{"compound": "Ta₆TeS₃", "space_group": "Amm2", "method": "r2SCAN+D3(BJ)", "volume [Å³/atom]": 18.9}
{"compound": "Ge₄Si", "space_group": "R3m", "method": "r²SCAN", "volume [Å³/atom]": 22.2}